| compound | space group | system | functional | tensile surface stress averaged over directions [N/m] |
|---|---|---|---|---|
| tetragonal Ga4 Sb2 Se1 Sn1 | I4̄2m | (101) slab, a half layer of Sn termination above Ga | r2SCAN+rVV10 | 1.0 |